Computed values

[RPBE//rev-vdW-DF2] step NH₃* + Cl* → NH₂* + HCl* on TaSi₂(10-12) with Si termination: activation barrier from the separately adsorbed reactants = 1.18 eV
[r²SCAN+rVV10//rev-vdW-DF2] the reaction CHC(C)O* + O* → CC(C)O* + OH* on Ru(10-15) (remark: the same calculation in rev-vdW-DF2 missed its lab check): activation barrier from the separately adsorbed reactants = 1.77 eV
[RPBE//rev-vdW-DF2] reaction CH₂CCHCH* + O* → CH₂CCHC* + OH* on the Rh(111) surface: activation barrier from the separately adsorbed reactants = 1.37 eV
[r²SCAN+rVV10//rev-vdW-DF2] the reaction CCHCH2CHC* + O* → CCHCHCHC* + OH* on Ir(111) (remark: the same calculation in rev-vdW-DF2 missed its lab check; a much lower path may exist): activation barrier from the separately adsorbed reactants = 1.44 eV
[RPBE//rev-vdW-DF2] reaction Mo(CH₂CHCH₂)₄* + H* → Mo(CH₂CHCH₂)₃* + CH₃CHCH₂* on the Mo(110) surface (remark: a lower path, on which other bonds change too, may exist; only an estimate, as no saddle converged; further bonds break past the saddle): activation barrier from the separately adsorbed reactants = 1.36 eV
[r²SCAN+rVV10//rev-vdW-DF2] formation of TiCpCl2* + Al(CH₃)₂Cl₂* from TiCpCl3* + Al(CH₃)₂Cl* on the Al-terminated Al₃Ti(110) slab (remark: the same calculation in rev-vdW-DF2 missed its lab check; may include the slab's own magnetism; an adsorbate has partly split; only an estimate, as no saddle converged; the top lies below the separated reactants or products): activation barrier from the separately adsorbed reactants = -0.22 eV
[optB88-vdW//rev-vdW-DF2] Mo(NH)Cl₂(a) + H(a) → Mo(NH)Cl(a) + HCl(a) step on a β-Mo₂N(001) slab with both Mo and N in the terminating layer (remark: the same calculation in rev-vdW-DF2 missed its lab check; the saddle is only one stage's, and another may be higher; DFT didn't follow the whole path): activation barrier from the separately adsorbed reactants = 2.35 eV
[RPBE//rev-vdW-DF2] hexagonal MoSi₂(10-11) surface reaction MoCl₂(ad) + H(ad) → MoCl(ad) + HCl(ad) (Si termination) (remark: a bond is so stretched that an adsorbate may be little more than its pieces; the saddle is only one stage's, and another may be higher; the path may not begin at the reactant's pose; DFT didn't follow the whole path): activation barrier from the separately adsorbed reactants = 1.21 eV